Crystal & Space group & System & Functional & Remark & Quadrupole coupling eQVzz/h of ⁶³Cu [MHz] \\
\hline
monoclinic HfO2 & P2_1/c & (Mg_Hf–Cu_i) defect complex, charge +2, spin 1/2, about C1 symmetry, nucleus: Cu with 4 O at 1.81 to 1.84 Å, 1 Mg at 2.49 Å and 1 Hf at 2.65 Å, part of the defect, 3.57 Å from the atom with the most spin & PBEsol on HSE06 geometries & not checked against measurements & 54.8 \\
diamond-cubic Ge & Fd-3m & Cu_Ge, at the measured lattice, charge -1, spin 1, about C3v symmetry, nucleus: Cu with 4 Ge at 2.31 to 2.35 Å, part of the defect and with the most spin & DD-PBE0 on HSE06 geometries & not checked against measurements; the ground state is unsure; probably depends on the cell's size; sensitive to the k-mesh; rough, as it's sensitive to the k-mesh & 24.0 \\